Calculated properties

We ran r²SCAN on triclinic Zn$_2$ScSbSO$_5$ (P1) and found that its mean S–neighbor distance (3 nearest neighbors) is 2.395 angstrom.
When monoclinic TiZrHfSe$_5$S (Cm) is calculated with r²SCAN+D3(BJ), the mean S–neighbor distance (3 nearest neighbors) is 2.473 angstrom and the mean Se–neighbor distance (3 nearest neighbors) is 2.644 angstrom.
We ran r²SCAN+D3(BJ) on monoclinic ordered In$_2$Se$_{2.5}$S$_{0.5}$ (Cm) and found that its mean S–neighbor distance (3 nearest neighbors) is 2.548 angstrom and its mean Se–neighbor distance (3 nearest neighbors) is 2.691 angstrom.
When monoclinic SnLi$_2$GeSeS$_3$ (Cm) is calculated with HSE, the mean S–neighbor distance (3 nearest neighbors) is 2.394 angstrom and the mean Se–neighbor distance (3 nearest neighbors) is 2.521 angstrom.
We ran r²SCAN+rVV10 on monoclinic Ge$_2$PtSe$_2$S$_4$ (Cm) and found that its mean S–neighbor distance (3 nearest neighbors) is 2.405 angstrom and its mean Se–neighbor distance (3 nearest neighbors) is 2.520 angstrom.
We ran r²SCAN on triclinic AlInMgSe$_3$S (P1) and found that its mean S–neighbor distance (3 nearest neighbors) is 2.406 angstrom.
We ran r²SCAN+D3(BJ) on monoclinic Ti$_2$Zr$_2$Se$_7$S (Cm) and found that its mean S–neighbor distance (3 nearest neighbors) is 2.475 angstrom and its mean Se–neighbor distance (3 nearest neighbors) is 2.624 angstrom.
When monoclinic Lu$_2$S$_3$ (lutetium(III) sulfide) (P2$_1$/m) is calculated with HSE, the mean S–neighbor distance (3 nearest neighbors) is 2.663 angstrom.
When monoclinic CrRbTeS (Cm) is calculated with HSE, the mean S–neighbor distance (3 nearest neighbors) is 2.502 angstrom and the mean Te–neighbor distance (3 nearest neighbors) is 2.764 angstrom.
When monoclinic Al$_2$Ga$_2$Te$_5$S (Cm) is calculated with r²SCAN+D3(BJ), the mean S–neighbor distance (3 nearest neighbors) is 2.458 angstrom and the mean Te–neighbor distance (3 nearest neighbors) is 2.748 angstrom.
When Pt3TeSOSe3 (Cm) is calculated with r²SCAN+rVV10, the mean S–neighbor distance (3 nearest neighbors) is 2.374 angstrom and the mean O–neighbor distance (3 nearest neighbors) is 2.212 angstrom.
We ran r²SCAN on W2Al2S7O (Imm2) and found that its mean S–neighbor distance (3 nearest neighbors) is 2.419 angstrom.